monoclinic ordered Mg0.6Zn0.4O (C2/m), -1.5% biaxial strain parallel to (010) by DSH => computed smallest direct gap 6.672 eV
Al4CO4 (Cmc21), -0.5% biaxial strain in the (001) plane by r²SCAN+D3(BJ)-ATM => energy relative to the unstrained cell 0.501 meV/atom, mean in-plane stress, positive in tension -1.307 GPa
HfZrTiTe5S (P1) by rVV10 => volume 29.3 Å³ per atom
tetragonal InSr2O3Cl (P4/nmm), in the unit cell of Ba2InO3Cl by LC-ωPBE => computed smallest direct gap 9.486 eV